Computed values

Crystal & Case & Functional & Remark & Interatomic distance from the attacked La center to the leaving-group O [Å] & La–Cl_mol distance at the attacked La [Å] & Distance between the Cl of the molecule and the transferred H [Å] & O(leaving)–H(transferred) distance [Å] \\
\hline
amorphous phase of La2Si2O7 & reaction La-O + HCl → La-Cl + H-O of one molecule with one La-O bond, at one 2.16 Å La–O bond chosen for a low-energy product, with the attacked La bonded to 6 O and the leaving O bonded to 3 La at 127° and 138° to the bond, in the product & r²SCAN+rVV10 & a learned potential made the glass; other bonds change too; the molecule falls apart with no barrier; the attacked bond doesn't fully break & 2.34 & 2.85 & 2.82 & 0.98 \\